When BiTeF in P3m1, trigonal is calculated with HSE06+D3, the calculated minimum direct band gap is 1.791 eV. When SrSnS2 in Pmc21 is calculated with hybrid DFT (HSE06), the electron effective mass is 0.15 m₀.